We ran PET-OMAD-S (machine-learned potential) on intermetallic Al2RuPd (Fm-3m, #225) (on the lattice of Hf2RuPd) and found that its lowest zone-center optical phonon frequency (negative if imaginary) is 85.02 cm-1. When Ba2PtCu (R3m) is calculated with SevenNet-0 (machine-learned potential), the lowest zone-center optical phonon frequency (negative if imaginary) is 50.01 cm-1. We ran MACE-MPA-0 (machine-learned potential) on the hafnium zirconium germanide HfZrGe (P4/nmm, #129) and found that its lowest zone-center optical phonon frequency (negative if imaginary) is 79.74 cm-1. When the molybdenum nitride MoN2 (P6_3/mmc, #194) (+2.4% uniaxial strain along [11-20]) is calculated with DFT-r2SCAN, the lowest zone-center optical phonon frequency (negative if imaginary) is 157.8 cm-1, the orientation-averaged phonon thermal conductivity at 300 K is 112.1 W m-1 K-1, the lattice thermal conductivity κ⊥ (normal to c) at 300 K is 111.0 W m-1 K-1, the lattice thermal conductivity in the c direction at 300 K is 114.3 W m-1 K-1 and the isotropic average of the lattice thermal conductivity tensor at 300 K in the absence of isotopic disorder is 152.2 W m-1 K-1. When WP2 (C2/m) (-3% uniaxial strain along [100]) is calculated with DFT-r2SCAN, the lowest zone-center optical phonon frequency (negative if imaginary) is 133.7 cm-1. When SrCaPt2Ga (Imm2) (-1.5% biaxial strain in the (010) plane) is calculated with DFT-PBEsol, the lowest zone-center optical phonon frequency (negative if imaginary) is 87.51 cm-1. We ran r2SCAN+D3(BJ)-ATM on the calcium magnesium cadmium oxide CaMg2CdO4 (Cmmm, #65) (+3% biaxial strain in the (001) plane, other dimensions held) and found that its lowest zone-center optical phonon frequency (negative if imaginary) is -100.3 cm-1, its average electronic part of the relative permittivity is 3.755 and its static refractive index n(0) averaged over directions is 1.938. When ScAsTe (P4/nmm) is calculated with DFT-HSE06, the lowest zone-center optical phonon frequency (negative if imaginary) is -68.19 cm-1.